Calculated properties

| Crystal | Case | Functional | Remark | Overall reaction energy per atom removed [eV] |
|---|---|---|---|---|
| fivefold-coordinated site on the α-AlF₃ (011̄2) surface | reaction Al* + 3 F* + 2 SiH4(g) → Al vacancy + AlH2F(g) + 2 SiH3F(g) at a top Al atom (originally bonded to 5 F), 1.92 nm² cell | RPBE//r²SCAN+rVV10 | r2SCAN+rVV10 missed its lab check on which materials etch | 4.38 |
| fluorinated α-Al2O3(0001), with 10.2 F per nm² | reaction Al* + 3 F* + 3 HBr(g) → Al vacancy + AlBr3(g) + 3 HF(g) at a top Al atom (originally bonded to 3 F and 3 O), in a rebuilt form of the surface, 1.37 nm² cell | r²SCAN+rVV10 | this method missed its lab check on which materials etch; the starting site has a lower form; the surface has many rebuilt forms, and lower ones may exist | 5.40 |
| ZrF₄(100) in the β phase | reaction Zr* + 4 F* + 2 PMe3(g) → Zr vacancy + ZrF4(PMe3)2(g) at a top Zr atom (originally bonded to 6 F), 1.54 nm² cell | r²SCAN+rVV10 | not checked against measurements | 1.79 |